First-principles data

[B3LYP-D4/C-PCM with 12 explicit outer waters] aqueous [Au(NO₃)(H₂O)] complex, linear, singlet, ligand bound by 1 O; ligand, in any protonation state: nitrate: average Au–O(ligand) bond length = 2.057 Å, average Au–OH₂ bond length = 2.047 Å, number of H-bonds donated by the solute to the outer waters = 2, number of HOH···solute hydrogen bonds from the outer waters = 3